Calculated properties

r²SCAN predicts that the (110) face of LiCuIn4 [I4/mcm, no. 140] has a r2SCAN energy change on adsorption of H2 without dissociation of -0.07 eV.
r²SCAN gives the (100) face of Ni2GaO4 [Fd-3m, no. 227] a r2SCAN energy change on adsorption of H2 without dissociation of -0.11 eV.